clean W(110) surface, surface W atom (bonded to H and 10 W, and to Si of the adsorbate; level with the adsorbate-free surface's top heavy atom; one of 2 alike) beside the adsorbed product of the step SiH2* → SiH* + H* (earlier: SiH4 dissociates at its bond to H, then the fragment gives H to the face), coverage = 0.88/nm2 | r2SCAN ΔSCF on r2SCAN+rVV10 geometries (remark: its lab check passed, but had no case like this; the product may have lower forms) | EB(W 4f7/2) (EF = 0, calibrated to one experimental line): 31.13 eV | ΔEB(W 4f7/2) relative to the substrate line: -0.26 eV | W 4f7/2 initial-state shift vs. the substrate line: -0.13 eV | W 4f7/2 XPS shift due to final-state effects, measured from the substrate's own peak: -0.13 eV